DFT results

| compound | space group | theory | μn at 600 K from AMSET [cm²/(V s)] | n-type PF_max at 600 K calculated with AMSET [μW/(cm K²)] | Seebeck coefficient calculated with AMSET at 600 K and an electron concentration of 10¹⁹ cm⁻³ [μV K⁻¹] | zT_max (n-type, 600 K, assumed κ_lat) | electron mobility μe at 600 K along the second-highest-mobility axis (AMSET) [cm²/(V s)] | inverse electron lifetime due to polar phonons in the impurity-free crystal at 600 K [per ps] |
|---|---|---|---|---|---|---|---|---|
| tetragonal Cu₄HfSe₄ | I-42m | AMSET without the carriers' screening of phonons (r2SCAN's bands fitted to HSE06's, with spin-orbit coupling) | 82 | 18.0 | -335 | 0.64 | 113 | 40.2 |